Computed values

HSE06 gives LaHfSbO6 [P312] a theoretical Eg of 5.26 eV.